Computed values

Crystal; Space group; Case; Theory; Remark; Volume [Å³/atom]
Zr3Se2; I4/mmm; -; GFN1-xTB (tight binding); doubtful: it relaxed to a cell whose proportions differ from the given one's by over 8%; 24.3
H4SnNCl3; R3; -; GAM; -; 20.8
Pt5Ge; C2/m; -; PET-OMat-S (machine-learned potential); -; 15.7
Co3PdMn4; Im-3m; -; GGA-PBEsol; -; 12.0
Mg2Hg4Se3S3; P1; -; GGA-PBEsol; doubtful: it relaxed to a cell whose proportions differ from the given one's by over 8%; 26.0
YScIn2N4; P-42m; -; PET-MAD-S 1.6 (machine-learned potential); -; 16.0
ordered AlP0.4As0.6; I-4m2; -; DFT-LDA; -; 21.4
ZnPb2S3; Immm; -; GGA-PBEsol; -; 22.4
LaMg6Al2; P4/mmm; -; OFR2; -; 22.9
monoclinic SiAs; C2/m; -; r2SCAN+D3(BJ)+SOC; -; 22.7
Ti6IrSb; Pm-3; -; PET-OMat-S (machine-learned potential); -; 16.7
Na2LaBiTeS3; Pm; uniaxially strained by +0.5% along [001]; DFT-LDA; -; 25.5